Task: estimate the LDA result for a (010) slab of indium(I) iodide (InI) (Cmcm, No. 63) (film thickness 6.2 Å).
Answer: ionization potential 4.77 eV